Computed values

Task: estimate the DFT-PBE result for tetragonal Ir3MnNd2Si4 in P-4m2, no. 115.
Answer: unit-cell edge length a 4.094 Å and c-axis lattice parameter 10.21 Å

Q: What does DFT-PBE give for trigonal Ag2Co3Cu in P3m1, no. 156 (ε_biax = +0.8% in the (0001) plane)?
A: The magnetic moment is 0.81 Bohr magnetons per atom.

Task: estimate the DFT-PBEsol result for orthorhombic BaO6PbTi2 in Pmm2, no. 25 (keeping the BaPbZr2O6 lattice) (remark: doubtful).
Answer: electron band mass 0.89 m_0

Q: What does SevenNet-0+D3(BJ) (machine-learned potential) give for tetragonal BaO6SnSrZr in P4/nmm, no. 129?
A: The V/N is 14.4 Å^3/atom.

Q: What does PET-OMAD-S (machine-learned potential) give for trigonal Mo3N4Zr in P-3m1, no. 164?
A: The ΔHf is -0.82 eV/atom.

Q: What does DFT-PBEsol give for a 2D slab of ordered AlSe0.5S0.5 (-0.75% equibiaxial in-plane strain)?
A: The ⟨dNN⟩ is 2.375 Å, the thickness excluding van der Waals radii is 4.871 Å, the d_min(S–first shell) is 2.331 Å and the d_max from S to its first coordination shell is 2.331 Å.

Q: What does DFT-PBEsol give for ScAlO3 in C2/m (+1.5% biaxial strain in the (001) plane)?
A: The d_max from Sc to its first coordination shell is 2.195 Å and the lattice strain perpendicular to the (001) planes is -0.858 %.

Q: What does DFT-PBE give for monoclinic Au2CoCuPd2 in Pm, no. 6 (ε_biax = +1% in the (001) plane)?
A: The unit-cell edge length a is 4.967 Å, the cell length b is 2.823 Å, the c-axis lattice parameter is 6.567 Å, the mass density is 13.15 g/cm³, the ⟨dNN⟩ is 2.623 Å and the d_min(Pd–first shell) is 2.567 Å.